DFT results

When iridium hopping between interstitial positions in tungsten silicide (WSi2) (I4/mmm) is calculated with DFT (r2SCAN) (remark: not checked against measurements; may not be converged with the cell's size), the solution energy at the highest saddle point, relative to bulk Ir is 8.13 eV.